First-principles data

r²SCAN gives Ti<sub>4</sub>Mo<sub>3</sub>Pt (#47) an unscreened free-carrier plasma energy ħω_p of 5.68 eV, an unscreened plasma energy (minimum over polarisation directions) of 4.68 eV, a first (lowest) plasmon energy of 10.97 eV, a LSPR quality factor −ε′/ε″ (λ = 633 nm) of 0.17, a total solar absorptance of an opaque surface of 35 % and a fraction of daylight transmitted by a 10-nm-thick film of 21 %.